According to r2SCAN + T-matrix and Boltzmann transport, $\mathrm{N_{C}}$ in 3C-SiC in F$\bar{4}$3m (1×10²⁰ cm⁻³ of defects in the +1 charge state, neglecting phonon-carrier scattering) (remark: this method missed its lab check on dopants that give free carriers; the defect's scattering is probably a little low; the change in the bonds probably reaches beyond the atoms calculated) has a decrease in the lattice contribution to the thermal conductivity at 300 K of 4.2 % and an extra thermal resistivity at T = 300 K of 0.086 m K/kW.
Experiment gives MgCuSn (F-43m) a = 6.262 Å (MgAgAs type). According to PBEsol, MgCuSn in F-43m has a unit-cell edge length a of 6.1541 angstrom.
At the rev-vdW-DF2 level, CH$_3$C(CH)N adsorbed on the Si-terminated Mo$_3$Si(110) surface (remark: this method missed its lab check) shows a formation energy E$_f$ with respect to gaseous CH$_4$, NH$_3$ and H$_2$ of 2.29 eV.
At the rev-vdW-DF2//r2SCAN+rVV10 level, the reaction OH* + AcOH → OAc* + H2O (AcOH = acetic acid) on amorphous SiO2 with 4.1 OH per nm² (1.45 nm² cell) (remark: r2SCAN+rVV10 missed its lab check on barriers; one patch of a glass that a learned potential made; the slab has a lower form) shows an activation barrier from the adsorbed state of 1.09 eV and a transition-state energy referenced to the reactants at infinite separation of 0.04 eV.
At the r2SCAN level, an O atom (neighbours Ga at 1.87 Å (which has 3 O), Zn at 1.94 Å (4 O), Zn at 1.98 Å (4 O), Zn at 2.21 Å (4 O); 3.04 Å from the defect) at an O vacancy (charge +1; the missing O was bonded to 2 Ga and 1 Zn; nearest metals Ga at 1.7 Å, Zn at 1.9 Å, Zn at 2.5 Å, Ga at 3.2 Å and Zn at 3.6 Å) in amorphous Ga-Zn oxide (Ga:Zn = 1:2) (remark: not checked against measurements; a learned potential made the glass; this form is never the stable one in HSE06) shows a contact hyperfine parameter for O-17 of -41.0 MHz, a principal value of A(¹⁷O) with the smallest magnitude of -30.6 MHz, a ¹⁷O HFC tensor principal value of intermediate magnitude of -30.8 MHz and a largest-magnitude principal component of the oxygen-17 hyperfine interaction of -61.5 MHz.
According to PBEsol + Landauer transport, the L12 Al3Sc(111) / CsCl-type RhAl(110) junction (lower crystal first, 5:12 ratio of surface cells, max. strain 1.5%, 19° between close-packed directions of adjacent crystals) (remark: the same calculation in r2SCAN missed its lab check on sharp joins of pure metals; an idealized interface) has an area-specific resistance of 3.54 fΩ m², an average reflection probability for electrons incident from the lower Al$_3$Sc of 67.2 %, a ⟨R⟩ from the top RhAl side of 58.9 % and a Landauer–Büttiker conductance per unit area of 0.1783 ×10¹⁵ S/m².
At the optB88-vdW//rev-vdW-DF2 level, the reaction cyclo[C(CH2)CHCHCHCH]* + O* → cyclo[C(CH)CHCHCHCH]* + OH* on Ru(0001) (remark: not checked against measurements) shows a ΔE$_{rxn}$ (species adsorbed separately) of 1.00 eV.
At the HISS level, the ($\mathrm{Sb_{Si}}$ + $\mathrm{Va_{Si}}$) complex in Si (net magnetization 1 μB (q = 0), 0 μB (q = -1), metastable geometry for q = 0) (remark: the spin is unsure; may be a broken-symmetry spin state; it has rearranged away from the named sites) shows a configuration coordinate displacement ΔQ for the 0/-1 transition of 9.46 amu^½ Å and a largest atom displacement on changing charge state, 0/-1 of 0.76 angstrom.
At the r2SCAN+rVV10 on rescaled r2SCAN geometries level, F bound to the Cu vacancy in tetragonal CuAl$_2$ in I4/mcm (F coordination: 2 Al, incl. E$_f$(V_Cu) vs. elemental Cu, F source: F$_2$ gas) (remark: not checked against measurements; a site further from the vacancy may bind it more) shows an E$_{sol}$ (no ZPE) of -1.98 eV and a zero-point-corrected dissolution energy (zero-point term from r²SCAN) of -1.95 eV.
According to harmonic transition-state theory on r2SCAN+rVV10//rev-vdW-DF2, CNH* → NH* + C* on Al-terminated Al$_3$Ta(110) (remark: the same calculation in rev-vdW-DF2 missed its lab check on barriers) has a decadic logarithm of the forward rate coefficient in s⁻¹ at 200 °C of 4.3, a decadic logarithm of the forward rate coefficient in s⁻¹ at 300 °C of 5.8, a decadic logarithm of the forward rate coefficient in s⁻¹ at 400 °C of 6.8 and a log10(k$_{rev}$/s⁻¹) at 300 °C, per site at unit coverages of -0.5.
At the r2SCAN+rVV10//rev-vdW-DF2 level, the reaction star-C4* → CCC* + C* on Al/Ni-terminated NiAl(110) (star-C4: three bare carbon atoms around a fourth) (remark: not checked against measurements) shows a ΔE$_{rxn}$ (species adsorbed separately) of -1.51 eV.
At the CCSD(T)//ωB97X-D3(BJ) level, the gas-phase formation of ScBr$_2$I and AlBrI$_2$ from ScBr$_3$ and AlI$_3$ via ligand exchange (remark: not checked against measurements) shows a H(products) − H(reactants) at 298 K of 2.8 kJ/mol.